LAK on r2SCAN geometries predicts that an O atom (bonded to 2 In, 1 Ga and 1 Zn at 1.89 to 2.43 Å) in a-InGaZnO4 model prepared by cooling at 3 K/ps (melt-quench model no. 5, without defects) (remark: such values missed their lab check; a learned potential made the glass) has a C_Q(¹⁷O) of 2.95 MHz.